## YAu2Ga [P63/mmc]
r2SCAN results
density of states at the Fermi level: 0.47 per eV per atom